Calculated properties

Q: What does r2SCAN give for La2BeGeO6 in R-3?
A: The volume is 10.7 Å³/atom.